Within r2SCAN meta-GGA, Rh5Ir in C2/m is found to have a calculated Eg (with SOC) of 0.00 eV. Ca3Pa2ZrN6 in C2/m was studied in r2SCAN meta-GGA, where its calculated Eg (with SOC) equals 0.00 eV.